Simulation summary

[DFT (r2SCAN)] tetragonal MgPd₂Au intermetallic (space group P4/mmm): free-carrier plasma energy without interband screening = 6.10 eV, minimum principal-axis bare plasma energy ħω_p,min = 5.82 eV, localised surface plasmon Q factor (−ε_1/ε_2) for 633 nm light = 0.18, solar absorptance at zero transmittance = 38 %, visible light transmittance of a 10 nm film = 23 %, bandwidth of hyperbolic dispersion = 0.00 eV
[DFT (r2SCAN)] orthorhombic CuAgSn intermetallic (space group Immm): free-carrier plasma energy without interband screening = 7.07 eV, minimum principal-axis bare plasma energy ħω_p,min = 6.69 eV, lowest plasmon excitation energy = 11.19 eV, localised surface plasmon Q factor (−ε_1/ε_2) for 633 nm light = 2.1, solar absorptance at zero transmittance = 21 %, visible light transmittance of a 10 nm film = 34 %
[DFT (r2SCAN)] Nb2RhIr9 (space group P4/mmm): free-carrier plasma energy without interband screening = 4.95 eV, minimum principal-axis bare plasma energy ħω_p,min = 3.70 eV, localised surface plasmon Q factor (−ε_1/ε_2) for 633 nm light = 0.01, solar absorptance at zero transmittance = 31 %, visible light transmittance of a 10 nm film = 9 %, bandwidth of hyperbolic dispersion = 0.00 eV
[DFT (r2SCAN)] Sr8Pt2Au3 (space group Cmmm): free-carrier plasma energy without interband screening = 2.27 eV, minimum principal-axis bare plasma energy ħω_p,min = 2.12 eV, lowest plasmon excitation energy = 9.85 eV, localised surface plasmon Q factor (−ε_1/ε_2) for 633 nm light = 0.95, solar absorptance at zero transmittance = 42 %, visible light transmittance of a 10 nm film = 53 %